When titanium at the aluminum position next to hafnium at the aluminum position in 2H-AlN (charge +1, spin 1/2, about Cs symmetry, nucleus: Al with 4 N at 1.86 to 1.89 Å, 3.24 Å from the atom with the most spin, mean of 2 alike) is calculated with r²SCAN on HSE06 geometries, the quadrupole coupling eQVzz/h of ²⁷Al is -3.16 MHz and the net spin on the atom (in its Voronoi cell) is 0.005 electrons.